DFT results

At the PET-OMat-S (machine-learned potential) level, the neutral In vacancy (V_In) in RhPd2In4 [I4/mmm] (28-atom cell, from the pure elements) shows an E_f of 1.0 eV. At the PET-OMat-S (machine-learned potential) level, the neutral Si vacancy (V_Si) (site 9 of 9) in Ge4Si9C [Cm] (28-atom cell, from the pure elements) shows an E_f of 2.9 eV. At the HSE06 level, a neutral Ag-on-Pt antisite in Mo6PtAg [Pm-3] (32-atom cell, from the pure elements) (remark: doubtful: it includes the strain energy of another functional's geometry) shows an E_f of 2.3 eV. According to HSE06, a neutral Be antisite on the W site (Be_W) in C14 Be2W (36-atom cell, W-rich) (remark: doubtful: it includes the strain energy of another functional's geometry) has an E_f of 3.1 eV.